Computed values

crystal	space group	case	functional	remark	result
wurtzite GaN	P63mc	F on N's site next to Ge on Ga's site, net spin 1 μB at charge +2 and 0 μB at charge +1	DD-r2SCAN + one-dimensional multiphonon theory with HSE06 coupling	one charge is never the lowest (negative U); the pair isn't bound at some charges; from an extrapolated curve; such values missed their lab check badly, and real capture can be far faster	direct non-radiative multiphonon capture cross-section for electrons at 300 K, defect initially in charge state +2 1.9e-15 cm²
HfB2 (hafnium diboride)	No. 191	Sn_{i} migration	DFT-r2SCAN	not checked against measurements	migration barrier within the (001) plane 3.29 eV; upper bound on the 3D migration barrier 6.33 eV; ΔE (true interstitial − most stable form, on a host atom's site) 5.43 eV; direct interstitial hopping barrier (no intermediate substitutional configuration) 0.97 eV
transition state of the gas-phase protolysis ScCp2Cl + HCl → ScCpCl2 + CpH	-	on the singlet potential energy surface	ωB97X-D3(BJ)	-	imag. freq. (abs. value) 1008 cm-1; sum of Hirshfeld charges on the atoms of the first reactant 0.03 e
the reaction Si3H8* → SiH3SiHSiH3* + H* on Si-terminated tetragonal WSi2(112) precovered with 4.0 N(CH3)2 per nm²	-	1.24 nm² cell	RPBE//rev-vdW-DF2	the reactant is unbound in this method, so this means little	activation energy (Ea) relative to the adsorbed reactant state 2.31 eV